With PBEsol, we obtain for tetragonal Ca1 Pt2 Y1(110) (space group P4/mmm, no. 123) (4.9 Å film) a calculated VBM–CBM gap of 0.00 eV.
Calculations on trigonal ordered NbW0.5Mo0.5C2 (space group P3m1, no. 156) with HSE06 yield a calculated VBM–CBM gap of 0.00 eV.
With WC, we obtain for rhombohedral C1 Cr1 Ti1(11-20) (space group R3m, no. 160) (5.9 Å film) a calculated VBM–CBM gap of 0.00 eV.
Calculations on rhombohedral Bi1 Li1 Sn3 Te5(11-20) (space group R3m, no. 160) (6.6 Å film) with HSEsol yield a calculated VBM–CBM gap of 0.75 eV.
Calculations on CsBrF6 (space group R-3m) with r2SCANh yield a calculated VBM–CBM gap of 5.19 eV.
With HSE06, we obtain for hexagonal C1 Hf3 (space group P6322, no. 182) a calculated VBM–CBM gap of 0.00 eV.
Calculations on orthorhombic ordered Sn0.5Ge0.25Si0.25(010) (space group Ama2, no. 40) (12.1 Å film, hydrogen-capped) with HISS yield a calculated VBM–CBM gap of 0.90 eV.
Measurements on bulk OsAl (Pm-3m) find a band gap of 0 eV (a metal, no gap). Calculations on the (110) surface of OsAl (space group Pm-3m) (12.7 Å film) with EV93 yield a calculated VBM–CBM gap of 0.00 eV.